DFT results

## cubic BiAgSrBa (F-43m), (110)-oriented surface, d_slab = 11.5 Å
PBEsol results
EA: 2.9 eV

## YInGaN3, (100) film, about 11 Å thick (on the ordered crystal's own axes)
LDA results
EA: 4.8 eV

## orthorhombic Li2CsSb (Pmmn), (100)-oriented surface, d_slab = 9.5 Å
HISS+SOC results
EA: 2.0 eV

## orthorhombic PtSnS2Te2 (Imm2), (010)-oriented surface, d_slab = 7.8 Å
N12 results
EA: 4.5 eV

## monoclinic InRuO4 (P2/c), (001)-oriented surface, d_slab = 7.8 Å
HSEsol results
remark: not the ground state
EA: 5.0 eV

## rhombohedral LuCa2SbO6 (R-3), (11-20)-oriented surface, d_slab = 8.6 Å
r²SCAN results
EA: 3.3 eV

## monoclinic Nb2Ba2O7 (C2/m), (110)-oriented surface, d_slab = 12.4 Å
HSE06 results
EA: 1.5 eV

## trigonal NiLaO6I (P312), (11-20)-oriented surface, d_slab = 7.8 Å
HSE06 results
EA: 4.7 eV